## Ag2BeGeSe4 (space group No. 82)
HSE06 results
maximum directional lattice thermal conductivity κ_lat at T = 300 K (BTE with HSE06 force constants): 1.23 W/m-K

## BeHg3Se4 (space group No. 121), temperature: 300
HSE06 results
maximum directional lattice thermal conductivity κ_lat at T = 300 K (BTE with HSE06 force constants): 1.06 W/m-K
orientation-averaged phonon thermal conductivity at 300 K excluding phonon-isotope scattering (BTE with the HSE06 hybrid functional): 1.03 W/m-K
four-phonon scattering fraction for heat-carrying phonons at 300 K (BTE, HSE06): 32.2 %
phonon mean free path at which the normalized cumulative κ_L reaches 0.5 (BTE with HSE06, T = 300 K): 106.4 nm
HSE06 lattice thermal conductivity in the a direction at 300 K from the phonon BTE: 1.06 W/m-K
BTE-calculated LTC along the b axis at 300 K using HSE06: 1.06 W/m-K

## MgHgZn2Se4 (space group I-42m), temperature: 300
HSE06 results
maximum directional lattice thermal conductivity κ_lat at T = 300 K (BTE with HSE06 force constants): 3.42 W/m-K
orientation-averaged phonon thermal conductivity at 300 K excluding phonon-isotope scattering (BTE with the HSE06 hybrid functional): 3.36 W/m-K
four-phonon scattering fraction for heat-carrying phonons at 300 K (BTE, HSE06): 20.8 %
phonon mean free path at which the normalized cumulative κ_L reaches 0.5 (BTE with HSE06, T = 300 K): 64.4 nm
HSE06 lattice thermal conductivity in the a direction at 300 K from the phonon BTE: 3.42 W/m-K
BTE-calculated LTC along the b axis at 300 K using HSE06: 3.42 W/m-K

## Ba3Sn2 (space group No. 127), temperature: 300
HSE06 results
remark: without scattering by electrons; metallic, and in good metals electrons carry most of the heat; the lattice part leaves out scattering by electrons, so may be too high
maximum directional lattice thermal conductivity κ_lat at T = 300 K (BTE with HSE06 force constants): 0.84 W/m-K
orientation-averaged phonon thermal conductivity at 300 K excluding phonon-isotope scattering (BTE with the HSE06 hybrid functional): 0.81 W/m-K
HSE06 lattice thermal conductivity in the a direction at 300 K from the phonon BTE: 0.79 W/m-K
BTE-calculated LTC along the b axis at 300 K using HSE06: 0.79 W/m-K
lattice thermal cond. κ_latt ∥ c (T = 300 K, HSE06, Boltzmann eq.): 0.84 W/m-K

## BeCaO5Y2 (space group No. 33)
HSE06 results
maximum directional lattice thermal conductivity κ_lat at T = 300 K (BTE with HSE06 force constants): 2.31 W/m-K

## Na2O13Ti6 (space group No. 12)
HSE06 results
maximum directional lattice thermal conductivity κ_lat at T = 300 K (BTE with HSE06 force constants): 2.69 W/m-K

## AsNaO6Te (space group No. 163), temperature: 300
HSE06 results
maximum directional lattice thermal conductivity κ_lat at T = 300 K (BTE with HSE06 force constants): 19.65 W/m-K
orientation-averaged phonon thermal conductivity at 300 K excluding phonon-isotope scattering (BTE with the HSE06 hybrid functional): 13.74 W/m-K
four-phonon scattering fraction for heat-carrying phonons at 300 K (BTE, HSE06): 13.4 %
phonon mean free path at which the normalized cumulative κ_L reaches 0.5 (BTE with HSE06, T = 300 K): 57.9 nm
HSE06 lattice thermal conductivity in the a direction at 300 K from the phonon BTE: 19.65 W/m-K
BTE-calculated LTC along the b axis at 300 K using HSE06: 19.65 W/m-K

## AsPSiZn (space group No. 24)
HSE06 results
maximum directional lattice thermal conductivity κ_lat at T = 300 K (BTE with HSE06 force constants): 20.29 W/m-K
increase in lattice thermal conductivity on isotopic purification at 300 K (HSE06): 3.36 %

## chalcopyrite AlCuS2, temperature: 300
HSE06 results
maximum directional lattice thermal conductivity κ_lat at T = 300 K (BTE with HSE06 force constants): 6.00 W/m-K
orientation-averaged phonon thermal conductivity at 300 K excluding phonon-isotope scattering (BTE with the HSE06 hybrid functional): 5.99 W/m-K
four-phonon scattering fraction for heat-carrying phonons at 300 K (BTE, HSE06): 16.0 %
phonon mean free path at which the normalized cumulative κ_L reaches 0.5 (BTE with HSE06, T = 300 K): 197.4 nm
HSE06 lattice thermal conductivity in the a direction at 300 K from the phonon BTE: 5.95 W/m-K
BTE-calculated LTC along the b axis at 300 K using HSE06: 5.95 W/m-K

## MgMnTe2 (space group P-4m2), temperature: 300
HSE06 results
remark: without scattering by spins
maximum directional lattice thermal conductivity κ_lat at T = 300 K (BTE with HSE06 force constants): 12.93 W/m-K
orientation-averaged phonon thermal conductivity at 300 K excluding phonon-isotope scattering (BTE with the HSE06 hybrid functional): 12.54 W/m-K
HSE06 lattice thermal conductivity in the a direction at 300 K from the phonon BTE: 11.80 W/m-K
BTE-calculated LTC along the b axis at 300 K using HSE06: 11.80 W/m-K
lattice thermal cond. κ_latt ∥ c (T = 300 K, HSE06, Boltzmann eq.): 12.93 W/m-K

## FeIrO4 (space group Cmmm), temperature: 300
HSE06 results
remark: without scattering by spins
maximum directional lattice thermal conductivity κ_lat at T = 300 K (BTE with HSE06 force constants): 46.83 W/m-K
orientation-averaged phonon thermal conductivity at 300 K excluding phonon-isotope scattering (BTE with the HSE06 hybrid functional): 28.52 W/m-K
HSE06 lattice thermal conductivity in the a direction at 300 K from the phonon BTE: 15.37 W/m-K
BTE-calculated LTC along the b axis at 300 K using HSE06: 22.96 W/m-K
lattice thermal cond. κ_latt ∥ c (T = 300 K, HSE06, Boltzmann eq.): 46.83 W/m-K

## ordered ZnSn0.5Ge0.5N2 (space group No. 31)
HSE06 results
maximum directional lattice thermal conductivity κ_lat at T = 300 K (BTE with HSE06 force constants): 49.13 W/m-K

## Ag2BeSiTe4 (space group No. 82)
HSE06 results
maximum directional lattice thermal conductivity κ_lat at T = 300 K (BTE with HSE06 force constants): 1.95 W/m-K
increase in lattice thermal conductivity on isotopic purification at 300 K (HSE06): 0.74 %

## GePtSe (space group No. 29)
HSE06 results
maximum directional lattice thermal conductivity κ_lat at T = 300 K (BTE with HSE06 force constants): 20.27 W/m-K
increase in lattice thermal conductivity on isotopic purification at 300 K (HSE06): 3.28 %

## ordered CuGa0.5Al0.5Se2 (space group No. 82), temperature: 300
HSE06 results
maximum directional lattice thermal conductivity κ_lat at T = 300 K (BTE with HSE06 force constants): 6.45 W/m-K
orientation-averaged phonon thermal conductivity at 300 K excluding phonon-isotope scattering (BTE with the HSE06 hybrid functional): 6.03 W/m-K
four-phonon scattering fraction for heat-carrying phonons at 300 K (BTE, HSE06): 13.8 %
phonon mean free path at which the normalized cumulative κ_L reaches 0.5 (BTE with HSE06, T = 300 K): 192.1 nm
HSE06 lattice thermal conductivity in the a direction at 300 K from the phonon BTE: 5.76 W/m-K
BTE-calculated LTC along the b axis at 300 K using HSE06: 5.76 W/m-K

## BaO4Tb2 (space group No. 62)
HSE06 results
maximum directional lattice thermal conductivity κ_lat at T = 300 K (BTE with HSE06 force constants): 7.82 W/m-K
increase in lattice thermal conductivity on isotopic purification at 300 K (HSE06): 0.36 %

## Ga2GeTe (space group No. 122)
HSE06 results
maximum directional lattice thermal conductivity κ_lat at T = 300 K (BTE with HSE06 force constants): 9.76 W/m-K
increase in lattice thermal conductivity on isotopic purification at 300 K (HSE06): 2.77 %

## ScAlCO (space group P63mc)
HSE06 results
maximum directional lattice thermal conductivity κ_lat at T = 300 K (BTE with HSE06 force constants): 28.51 W/m-K

## Zn4Ta2O9 (space group P-3c1)
HSE06 results
maximum directional lattice thermal conductivity κ_lat at T = 300 K (BTE with HSE06 force constants): 3.03 W/m-K

## chalcopyrite AgAlTe2, temperature: 300
HSE06 results
maximum directional lattice thermal conductivity κ_lat at T = 300 K (BTE with HSE06 force constants): 2.01 W/m-K
orientation-averaged phonon thermal conductivity at 300 K excluding phonon-isotope scattering (BTE with the HSE06 hybrid functional): 1.98 W/m-K
four-phonon scattering fraction for heat-carrying phonons at 300 K (BTE, HSE06): 21.7 %
phonon mean free path at which the normalized cumulative κ_L reaches 0.5 (BTE with HSE06, T = 300 K): 88.6 nm
HSE06 lattice thermal conductivity in the a direction at 300 K from the phonon BTE: 2.01 W/m-K
BTE-calculated LTC along the b axis at 300 K using HSE06: 2.01 W/m-K

## O3Sn2 (space group No. 14), temperature: 300
HSE06+D3 results
maximum directional lattice thermal conductivity κ_lat at T = 300 K (BTE with HSE06 force constants): 13.67 W/m-K
orientation-averaged phonon thermal conductivity at 300 K excluding phonon-isotope scattering (BTE with the HSE06 hybrid functional): 9.66 W/m-K
four-phonon scattering fraction for heat-carrying phonons at 300 K (BTE, HSE06): 3.8 %
phonon mean free path at which the normalized cumulative κ_L reaches 0.5 (BTE with HSE06, T = 300 K): 86.6 nm
HSE06 lattice thermal conductivity in the a direction at 300 K from the phonon BTE: 4.49 W/m-K
BTE-calculated LTC along the b axis at 300 K using HSE06: 10.43 W/m-K

## ordered Mg0.5Hg0.5Te (space group No. 160), temperature: 300
HSE06 results
maximum directional lattice thermal conductivity κ_lat at T = 300 K (BTE with HSE06 force constants): 2.77 W/m-K
orientation-averaged phonon thermal conductivity at 300 K excluding phonon-isotope scattering (BTE with the HSE06 hybrid functional): 2.55 W/m-K
four-phonon scattering fraction for heat-carrying phonons at 300 K (BTE, HSE06): 28.1 %
phonon mean free path at which the normalized cumulative κ_L reaches 0.5 (BTE with HSE06, T = 300 K): 51.8 nm
HSE06 lattice thermal conductivity in the a direction at 300 K from the phonon BTE: 2.77 W/m-K
BTE-calculated LTC along the b axis at 300 K using HSE06: 2.77 W/m-K

## Mg3ZnTe4 (space group P-43m)
HSE06 results
maximum directional lattice thermal conductivity κ_lat at T = 300 K (BTE with HSE06 force constants): 11.39 W/m-K

## Zn4OSe3 (space group P-43m)
HSE06 results
maximum directional lattice thermal conductivity κ_lat at T = 300 K (BTE with HSE06 force constants): 8.07 W/m-K